Computed values

formula & symmetry & method & remark & formation energy from the elements [eV per atom] \\
\hline
titanium tungsten carbide TiWC & Pmn2$_{1}$ & r2SCAN+SOC & - & -0.55 \\
hafnium tin platinum sulfide HfSnPtS$_{6}$ & P3m1 & HSE06+D3(BJ) & - & -0.99 \\
In$_{2}$Ga$_{2}$SbAs$_{3}$ & R3m & LDA & - & -0.21 \\
copper cobalt iridium sulfide Cu$_{2}$CoIrS$_{4}$ & Pm & PET-OMat-S (machine-learned potential) & - & -0.29 \\
ordered ZnSe$_{0.25}$Te$_{0.75}$ & Amm2 & PET-OMAD-S (machine-learned potential) & - & -0.45 \\
Sr-Y-Pt-Zn compound SrYPt$_{2}$Zn$_{2}$ & P$\bar{3}$m1 & HSE06 & - & -0.88 \\
zircon-type YPO$_{4}$ & - & PBEsol & - & -3.16 \\
Li$_{2}$TlAsI$_{6}$ & R$\bar{3}$ & MS-B86bl & - & -0.69 \\
La2Ni4AsPN2 & Amm2 & LDA & doubtful: it includes the strain energy of another functional's geometry & -0.94 \\
titanium palladium antimonide TiPd$_{2}$Sb & P4/mmm & BLYP & - & -0.38 \\
lead mercury sulfide Pb$_{3}$HgS$_{4}$ & P4/mmm & r2SCAN & - & -0.51 \\
NaHClBr & Cm & r2SCAN & - & -1.21 \\
Ta-Ni-Al compound TaNiAl & Imma & RPA@r2SCAN & - & -0.43 \\
gold vanadium selenide Au$_{3}$VSe$_{4}$ & P$\bar{4}$3m & LDA & - & -0.19 \\
magnesium platinum gallium germanide Mg$_{3}$PtGa$_{3}$Ge$_{2}$ & P$\bar{6}$2m & r2SCAN-L & - & -0.33 \\
Mo-Ru compound MoRu$_{2}$ & I4/mmm & HSE06 & doubtful: it includes the strain energy of another functional's geometry & 0.15 \\
Sr-Ir-Zn compound Sr$_{2}$IrZn & R3m & MS1 & - & -0.23 \\
titanium platinum phosphide TiPt$_{5}$P & P4/mmm & TPSS & doubtful: it includes the strain energy of another functional's geometry & -0.64 \\
ordered TaGe$_{0.5}$Si$_{1.5}$ & Amm2 & MS-PBEl & - & -0.30 \\
Ru5NiAl6 & P4/mmm & MS0 & doubtful: it includes the strain energy of another functional's geometry & -0.76 \\
Hf$_{2}$CN & Pmmn & PBEsol & - & -1.51 \\
CsPbBr$_{2}$Cl & Cmc2$_{1}$ & PET-OMat-S (machine-learned potential) & - & -1.53 \\
Sr-Y-Au-Ga compound SrYAu$_{2}$Ga$_{2}$ & P$\bar{3}$m1 & LDA & - & -0.82 \\
MgBeGe$_{2}$P$_{4}$ & I$\bar{4}$ & MS1 & - & -0.33 \\
lead cadmium sulfide Pb$_{5}$CdS$_{6}$ & P$\bar{3}$m1 & r2SCAN & - & -0.69 \\
SbPTeSe2 & Cm & r2SCAN+rVV10 & doubtful: it includes the strain energy of another functional's geometry & -0.05 \\
Al$_{4}$N$_{3}$P & P3m1 & r2SCAN+SOC & - & -1.14 \\
rubidium thorium gold selenide Rb$_{2}$ThAu$_{2}$Se$_{4}$ & C2/m & r2SCAN+SOC & - & -1.21 \\
Ba$_{2}$HFCl$_{2}$ & P$\bar{4}$m2 & PBEsol & - & -2.50 \\
Sn2HfO4 & P42/mbc & r2SCAN & - & -2.35 \\
Ca2PdNiZn & Imm2 & r2SCAN & - & -0.45 \\
Mg-Sc-Zn compound MgScZn$_{4}$ & Pmmm & HSE06 & - & -0.24 \\